Computed values

the reaction Al(N(CH3)3)* → Al* + N(CH3)3* on Rh(111) precovered with 9.9 AlCl per nm², 1.01 nm² cell by harmonic transition-state theory on optB88-vdW//rev-vdW-DF2 (remark: the same calculation in rev-vdW-DF2 missed its lab check on clean surfaces' barriers; the surface itself rearranges; the layer rearranges into a higher form than its reference, and a lower one may exist; an adsorbed state may be short-lived; the saddle has no imaginary mode on a rigid slab) => log10 of the forward rate constant in s⁻¹ (200 °C) 6.7, log10 of the forward rate constant in s⁻¹ (300 °C) 7.9, log10 of the forward rate constant in s⁻¹ (400 °C) 8.7
the reaction Ru(CH2CHCHCH2)(PhEt)* → Ru(PhEt)* + CH2CHCHCH2* on Ru(10-15) precovered with 5.9 NH per nm², 1.69 nm² cell, PhEt: ethylbenzene by harmonic transition-state theory on optB88-vdW//rev-vdW-DF2 (remark: the same calculation in rev-vdW-DF2 missed its lab check on clean surfaces' barriers; the layer rearranges into a higher form than its reference, and a lower one may exist; the search may have missed a lower arrangement of the layer; may be too fast, as any rise to the separated fragments isn't counted) => log10 of the forward rate constant in s⁻¹ (200 °C) 8.1, log10 of the forward rate constant in s⁻¹ (300 °C) 9.0, log10 of the forward rate constant in s⁻¹ (400 °C) 9.6, log10 of the reaction probability per collision from the gas (300 °C, if the layer doesn't block it) 0.0
reaction AlH3(N(CH3)3)* → AlH2(N(CH3)3)* + H* on Ir(111) precovered with 6.8 Cl per nm², slab area 1.03 × 10⁻¹⁴ cm² per cell by harmonic transition-state theory on RPBE//rev-vdW-DF2 (remark: an adsorbed state may be short-lived; it may split as it lands; the saddle has no imaginary mode on a rigid slab; may be too fast, as any rise to the separated fragments isn't counted) => log10 of the forward rate constant in s⁻¹ (200 °C) 11.0, log10 of the forward rate constant in s⁻¹ (300 °C) 11.3, log10 of the forward rate constant in s⁻¹ (400 °C) 11.5
Ni(PF3)4* → Ni(PF3)3* + PF3* on Al/Ni-terminated NiAl(110) with 21.9 Ni/nm² preadsorbed, slab area 1.64 × 10⁻¹⁴ cm² per cell by harmonic transition-state theory on r2SCAN+rVV10//rev-vdW-DF2 (remark: the same calculation in rev-vdW-DF2 missed its lab check on clean surfaces' barriers; may include the slab's own magnetism; the program warned about an electronic state; only an estimate, as no saddle converged; may be too fast, as any rise to the separated fragments isn't counted; further bonds break past the saddle) => log10 of the forward rate constant in s⁻¹ (200 °C) 8.6, log10 of the forward rate constant in s⁻¹ (300 °C) 9.0, log10 of the forward rate constant in s⁻¹ (400 °C) 9.3, log10 of the reaction probability per collision from the gas (300 °C) -2.0